Q: What does mTASK give for NbOsBi (space group F$\bar{4}$3m, cubic)?
A: The conduction-band effective mass is 0.33 m_e.

Task: estimate the r2SCAN meta-GGA result for In$_2$GaP$_2$Sb (space group Cm, monoclinic) (remark: doubtful: the gap is so narrow that the bands may be inverted).
Answer: conduction-band effective mass 0.05 m_e

Task: estimate the HSE06 hybrid DFT result for K$_2$CoO$_2$F (space group P$\bar{3}$m1, trigonal).
Answer: conduction-band effective mass 2.43 m_e

Task: estimate the HSE06 hybrid DFT result for In3BP3Sb (space group Amm2).
Answer: conduction-band effective mass 0.11 m_e

Q: What does r2SCAN meta-GGA give for BeAl$_2$SiN$_4$ (space group I$\bar{4}$2m, tetragonal)?
A: The conduction-band effective mass is 0.37 m_e.

Q: What does HSE06 hybrid DFT give for WSnS$_2$Te$_2$ (space group C2, monoclinic) (remark: doubtful)?
A: The conduction-band effective mass is 0.75 m_e.

Task: estimate the HISS result for Pb2BiSbSe5 (space group Cm).
Answer: conduction-band effective mass 0.21 m_e

Q: What does HSE06 hybrid DFT give for ordered Ba$_{0.6}$Sr$_{0.2}$Ca$_{0.2}$O (space group Cm, monoclinic) (remark: doubtful)?
A: The conduction-band effective mass is 0.56 m_e.